{"compound": "AlN (aluminum nitride)", "system": "antimony on the nitrogen site, charge +2, spin 1, about Cs symmetry, nucleus: Al with 4 N at 1.84 to 1.95 Å and 1 Al at 2.58 Å, 4.68 Å from the atom with the most spin, mean of 2 alike", "method": "r²SCAN on HSE06 geometries", "remark": "the sign means little, as η is near 1", "quadrupole coupling eQVzz/h of ²⁷Al [MHz]": -8.46}
{"compound": "alpha-alumina", "system": "zinc–carbon defect pair (Zn_{Al}–C_{Al}), charge -1, spin 1/2, about C1 symmetry, nucleus: Al with 6 O at 1.76 to 2.22 Å, 3.21 Å from the atom with the most spin", "method": "PBEsol on HSE06 geometries", "quadrupole coupling eQVzz/h of ²⁷Al [MHz]": 9.26, "net spin on the atom (in its Voronoi cell) [electrons]": 0.009}